DFT results

a-InGaZnO$_{4}$ (low density, 5.24 g/cc), O atom (of a hydroxyl; neighbours Ga at 2.02 Å (which has 5 O), In at 2.06 Å (5 O); H at 0.981 Å; 0.98 Å from the defect) at interstitial H (charge +1; as a hydroxyl; nearest metals Ga at 2.5 Å, Ga at 2.6 Å, Zn at 2.6 Å, In at 2.7 Å and Ga at 2.9 Å)
functional: LAK ΔSCF on r²SCAN geometries
remark: a learned potential made the glass; without the cell's charged background, about 0.2 eV higher per unit of positive charge
ΔE$_{B}$(O 1s) with respect to the pristine-film O average: 1.05 eV

RhAl in Pm-3m, O migration by the interstitial mechanism, under 1 bar of O2, as if the solution stayed dilute and no compound formed
functional: PBEsol + harmonic transition-state theory on rescaled r²SCAN geometries and vibrations
remark: not checked against measurements
log₁₀ of the permeability Φ (atoms m⁻¹ s⁻¹) at 100 °C: 10.9
log₁₀ of the permeability Φ (atoms m⁻¹ s⁻¹) at 400 °C: 14.1
log₁₀ of the permeability Φ (atoms m⁻¹ s⁻¹) at 800 °C: 15.7

ZrCl$_{4}$ adsorbed on α-cristobalite SiO$_{2}$(101) with 4.9 × 10¹⁴ single silanols per cm², coverage 0.61 per nm², intact
functional: r²SCAN+rVV10
remark: this method missed its lab check
adsorbate binding energy E$_{b}$ (more negative = stronger binding): -1.07 eV

1,3-cyclohexadiene adsorbed on hydroxylated α-Al2O3(0001), with 15.3 bridging OH per nm², coverage 0.73 per nm², intact
functional: r²SCAN+rVV10
E$_{def}$(surface): 0.04 eV
deformation energy of the adsorbate: 0.01 eV
adsorbate-surface interaction energy E$_{int}$ at the adsorbed geometry: -0.65 eV
non-local dispersion part of the adsorption energy: -0.34 eV

stack of pseudomorphic Si0.75Ge0.25 on Si(001), interface 1
functional: DFT-r2SCAN
remark: not checked against measurements
conduction band offset (CBM of Si less that of Si0.75Ge0.25): -0.05 eV

interstitial hydrogen in amorphous indium gallium zinc oxide (In:Ga:Zn = 4:2:3), 168-atom sample no. 2
functional: DFT-HSE06
remark: a learned potential made the glass; not checked against measurements; the RPA puts such levels lower in energy
(+1/-1) CTL below the CBM (minimum-energy site for each charge, hydridic H only at -1): -0.95 eV
(+1/-1) charge transition level below the conduction band minimum, between the most stable site of each charge state: -0.85 eV

the gas-phase dissociative electron attachment e⁻ + HfCp2H → HfCp2⁻ + H
functional: r²SCAN-D4//ωB97X-D3(BJ)
remark: not checked against measurements
0 K thermochemical threshold energy: 2.90 eV

complex of MoO$_{2}$ClF with Al(CH$_{3}$)$_{2}$F formed when MoO$_{2}$F$_{2}$ and Al(CH$_{3}$)$_{2}$Cl exchange ligands in the gas phase, singlet
functional: PBE0-D3(BJ)//ωB97X-D3(BJ)
remark: not checked against measurements
H$_{rel}$ (298 K, separated reactants as zero): -111.8 kJ/mol

clean (0001) surface of ruthenium, surface Ru atom (bonded to 9 Ru, and to Br of the adsorbate; level with the adsorbate-free surface's top heavy atom; one of 4 alike) beside intact adsorbed HfBr4, coverage 0.99 per nm²
functional: RPBE ΔSCF on r²SCAN+rVV10 geometries
remark: its lab check passed, but had no case like this
Ru 3d5/2 BE (vs. E$_{F}$, one-point calibration to experiment): 279.62 eV
E$_{B}$(Ru 3d5/2) − E$_{B}$(substrate Ru 3d5/2): -0.37 eV

β-Si3N4(0001) with 6.0 NH2 and 6.0 NH per nm², band of the bend of NH bonded to two Si (mixed with the umbrella of CH3 bonded to Si; one mode per cell) at the reacting site after the step N-H* + SiMe3(NMe2) → N-SiMe2(NMe2)* + CH4, 1.5 nm² cell
functional: DFT-PBEsol
remark: not checked against measurements; the product may have lower forms
IR intensity per cell with the field normal to the surface: 77 km/mol

SrTiO$_{3}$–BaTiO$_{3}$ perovskite superlattice with (111) orientation, 1 and 1 cation planes in turn, stress-free, space group R3m, pseudocubic axes a ≤ b ≤ c
functional: PBEsol on r²SCAN+rVV10 geometries
remark: not checked against measurements
⟨Z*$_{aa}$⟩ of Ti: 6.68 e
average Ti Born charge Z* parallel to b: 6.68 e
avg. Ti Born effective charge (BEC, cc component): 6.68 e
⟨Z*$_{aa}$⟩ of O: -3.12 e
average O Born charge Z* parallel to b: -3.12 e
avg. O Born effective charge (BEC, cc component): -3.12 e

CoSi2 in Fm-3m, Ni on Co's site
functional: DFT-PBEsol
remark: not checked against measurements
E$_{f}$ − E$_{f}$,min for Ni sites, Co-rich limit bounded by zero native defect formation energy: 0.00 eV
E$_{f}$ − E$_{f}$,min for Ni sites, Si-rich limit bounded by zero native defect formation energy: 0.00 eV
ΔE$_{f}$ relative to the most stable Ni site (midpoint chemical potentials): 0.00 eV

NiSi2 in Fm-3m, Au on Ni's site
functional: DFT-PBEsol
remark: not checked against measurements
ΔE$_{f}$ at a hydrostatic volume change ΔV/V$_{0}$ = -1.5%: 222 meV
ΔE$_{f}$ at a hydrostatic volume change ΔV/V$_{0}$ = +1.5%: -213 meV
strain-induced change in formation energy, (001) biaxial strain of -2%: 154 meV
strain-induced change in formation energy, (001) biaxial strain of +2%: -191 meV
formation energy relative to the unstrained crystal at -1% strain under [100] uniaxial stress: 22 meV
formation energy relative to the unstrained crystal at +1% strain under [100] uniaxial stress: -26 meV

monoclinic hafnium oxide in P2$_{1}$/c, hydrogen in an interstitial position, charge -1
functional: DFT-r2SCAN
q$_{Bader}$(O) for one atom 4.0 Å from the defect center: -1.30 e
q$_{Bader}$(Hf) for one atom 4.0 Å from the defect center: 2.64 e
q$_{Bader}$(Hf) for one atom 4.2 Å from the defect center: 2.64 e

clean Si(001)-(2×1) with one Sn substituted at the closest like top-layer site that is not bonded to the reaction site, reaction PH3(g) → PH2* + H* (dissociative adsorption) at the two atoms of one dimer (bare Si and bare Si), 2.36 nm² cell
functional: rev-vdW-DF2//r²SCAN+rVV10
remark: r2SCAN+rVV10 missed its lab check on barriers; the adsorbed state is at another site
activation barrier relative to the adsorbed state: 0.85 eV

gas-phase dissociative ionization e⁻ + GaMe2(SiH3) → GaMe2 + SiH3⁺ + 2 e⁻
functional: B2GP-PLYP-D3(BJ)//ωB97X-D3(BJ)
remark: not checked against measurements
0 K thermochemical threshold energy: 10.96 eV

isolated neutral Sn–Ta atom pair, lowest electronic state found, head-on collision, by centre-of-mass energy
functional: scalar-relativistic MP2
remark: not checked against measurements; lacks spin-orbit coupling, which matters here
distance of closest approach r$_{0}$ at E = 1 eV: 2.016 Å
distance of closest approach r$_{0}$ at E = 3 eV: 1.928 Å
distance of closest approach r$_{0}$ at E = 100 eV: 1.237 Å

gaseous SiF3Br⁺, doublet, cation of: bromotrifluorosilane
functional: ωB97X-D3(BJ)
silicon–fluorine distance (centre to ligand): 1.542 Å
Si–Br separation: 2.369 Å
smallest ∠(Br–Si–F): 99 °
widest Br–Si–F angle: 103 °
F-Si-F bond angle (min.): 115 °
widest angle at silicon between two Si–F bonds: 116 °

SiH$_{3}$ transfer from adsorbed cyclo[C(CH$_{2}$CH$_{3}$)(SiH$_{3}$)CHCHCHCH] to the Ru/Si-terminated (110) surface of CsCl-type RuSi to leave adsorbed EtCp
functional: RPBE//rev-vdW-DF2
remark: it probably has a faster way to split
forward barrier E$_{a}$,fwd, referenced to the adsorbed reactant: 0.89 eV
transition-state energy referenced to the vapour-phase reactant: 0.29 eV

isolated neutral H–Kr atom pair, lowest electronic state found, relative to the separate atoms
functional: scalar-relativistic r²SCAN
remark: not checked against measurements
E$_{int}$ at R = 0.05 Å: 6967.3 eV
E$_{int}$ at R = 0.07 Å: 4367.3 eV
E$_{int}$ at R = 0.1 Å: 2565.4 eV
E$_{int}$ at R = 0.125 Å: 1790.6 eV
E$_{int}$ at R = 0.15 Å: 1304.2 eV
E$_{int}$ at R = 0.2 Å: 749.8 eV

clean (111) surface of copper, surface Cu atom (bonded to 9 Cu, and to 2 Ge of the adsorbate; 0.2 Å above the adsorbate-free surface's top heavy atom) beside intact adsorbed Ge2H6, coverage 1.14 per nm²
functional: PBEsol ΔSCF on r²SCAN+rVV10 geometries
remark: its lab check passed, but had no case like this; partly dissociated, with a bond stretched by over 18%; at best metastable, as a reacted form is lower
Cu 2p3/2 BE (vs. E$_{F}$, one-point calibration to experiment): 933.18 eV
E$_{B}$(Cu 2p3/2) − E$_{B}$(substrate Cu 2p3/2): 0.37 eV

V_N defect in the interface region of SiO$_{2}$ on GaN(1$\bar{1}$00), 1.8 Å into the GaN from interface 2, at a site bonded to 4 Ga
functional: DFT-HSE06
remark: one site in one model; the defect moves or rebonds away from this site; a charge may be bound only by the small cell
net spin magnetic moment in charge state +2: 1 Bohr magnetons
shortest Ga···Ga separation across the vacancy, charge state +2: 3.10 Å
maximum on-site spin moment from Hirshfeld partitioning, on Ga, charge state +2: 0.28 Bohr magnetons

Al$_{2}$Ti in Cmmm, 0.2 at.% excess Al, with the a axis shorter than b
functional: PBEsol + transition-state theory with r²SCAN vibrations
remark: the same calculation in r2SCAN missed its lab check on diffusion in compounds; a lower path may exist
activation energy for net-transport (not tracer) diffusion of Ti along the b axis at 300 °C: 3.01 eV
base-10 logarithm of the net-transport diffusion coefficient of titanium along [010], as distinct from its tracer value, in cm²/s at 100 °C: -42.9
base-10 logarithm of the net-transport diffusion coefficient of titanium along [010], as distinct from its tracer value, in cm²/s at 300 °C: -28.7
base-10 logarithm of the net-transport diffusion coefficient of titanium along [010], as distinct from its tracer value, in cm²/s at 400 °C: -24.8

one Na atom on free-standing pristine monolayer 1T-ZrS2, where it lands, in a periodic sheet of 48 atoms
functional: r²SCAN+rVV10
remark: the spin state depends on the k-mesh
top filled electronic level, measured from the vacuum level on the side where the atom sits: -4.52 eV
energy of the lowest unoccupied state referenced to the atom-side vacuum level: -4.45 eV